Simulation summary

surface-methylated a-SiO2 mimicking SiOCH (per nm²: 2.8 Si-CH3, 1.4 OH) with O-MoOCl3* grafted by reaction of MoOCl4 at O-H* (byproduct HCl), H2 adsorbed, A = 1.45 nm² per cell
functional: r2SCAN+rVV10
remark: not checked against measurements; one patch of a glass that a learned potential made; the reference surface relaxed to a lower form; the slab may have a lower form
molecular adsorption energy (negative if bound): -0.07 eV